First-principles data

- K4CoIr3S8 (space group R-3m): r²SCAN + SOC valence-band spin splitting Δ$_v$ 0.00 meV, linear-in-k valence-band spin-splitting parameter 0.00 eV Å, conduction band spin-splitting energy 0.00 meV, spin-splitting strength α in the conduction band 0.00 eV Å
- Sr(SeH)I (space group P63mc): r²SCAN + SOC valence-band spin splitting Δ$_v$ 0.00 meV, conduction band spin-splitting energy 0.00 meV
- lithium vanadium molybdenum oxide (LiVMoO$_6$) (space group No. 8): r²SCAN + SOC valence-band spin splitting Δ$_v$ 0.00 meV, conduction band spin-splitting energy 61 meV
- C$_{26}$H$_{40}$O$_2$ (space group No. 2): r²SCAN + SOC valence-band spin splitting Δ$_v$ 0.00 meV, linear-in-k valence-band spin-splitting parameter 0.00 eV Å, conduction band spin-splitting energy 0.00 meV, spin-splitting strength α in the conduction band 0.00 eV Å
- NaLi2VSe4 (space group I-42m): r²SCAN + SOC valence-band spin splitting Δ$_v$ 0.00 meV, linear-in-k valence-band spin-splitting parameter 0.06 eV Å, conduction band spin-splitting energy 0.00 meV
- B1 Li1 O8 S2 (space group No. 7): r²SCAN + SOC valence-band spin splitting Δ$_v$ 4 meV, conduction band spin-splitting energy 0.00 meV
- ordered ZrBr$_{0.5}$Cl$_{2.5}$ (space group No. 38): r²SCAN + SOC valence-band spin splitting Δ$_v$ 0.00 meV, conduction band spin-splitting energy 0.00 meV
- Cd1 La1 O1 Sb1 (space group No. 129): r²SCAN + SOC valence-band spin splitting Δ$_v$ 0.00 meV, linear-in-k valence-band spin-splitting parameter 0.00 eV Å, conduction band spin-splitting energy 0.00 meV, spin-splitting strength α in the conduction band 0.00 eV Å
- C2 S2 Sc1 Y3 (space group No. 156): r²SCAN + SOC valence-band spin splitting Δ$_v$ 0.00 meV, conduction band spin-splitting energy 0.00 meV
- Cs6ZnBr8 (space group R-3): r²SCAN + SOC valence-band spin splitting Δ$_v$ 0.00 meV, linear-in-k valence-band spin-splitting parameter 0.00 eV Å, conduction band spin-splitting energy 0.00 meV, spin-splitting strength α in the conduction band 0.00 eV Å
- FrY(BH4)4 (space group I41/a): r²SCAN + SOC valence-band spin splitting Δ$_v$ 0.00 meV, linear-in-k valence-band spin-splitting parameter 0.00 eV Å, conduction band spin-splitting energy 0.00 meV, spin-splitting strength α in the conduction band 0.00 eV Å
- C26H40P2 (space group P-1): r²SCAN + SOC valence-band spin splitting Δ$_v$ 0.00 meV, linear-in-k valence-band spin-splitting parameter 0.00 eV Å, conduction band spin-splitting energy 0.00 meV, spin-splitting strength α in the conduction band 0.00 eV Å
- Bi1 Cl6 Sb1 (space group No. 1): r²SCAN + SOC valence-band spin splitting Δ$_v$ 6 meV, linear-in-k valence-band spin-splitting parameter 0.14 eV Å, conduction band spin-splitting energy 460 meV
- K2HfCl6 (space group P21/c): r²SCAN + SOC valence-band spin splitting Δ$_v$ 0.00 meV, linear-in-k valence-band spin-splitting parameter 0.00 eV Å, conduction band spin-splitting energy 0.00 meV, spin-splitting strength α in the conduction band 0.00 eV Å
- alpha-Na$_2$PtO$_3$: r²SCAN + SOC valence-band spin splitting Δ$_v$ 0.00 meV, linear-in-k valence-band spin-splitting parameter 0.00 eV Å, conduction band spin-splitting energy 0.00 meV, spin-splitting strength α in the conduction band 0.00 eV Å
- K4 Se6 Si1 Sn1 (space group No. 1): r²SCAN + SOC valence-band spin splitting Δ$_v$ 42 meV, conduction band spin-splitting energy 0.00 meV, spin-splitting strength α in the conduction band 0.06 eV Å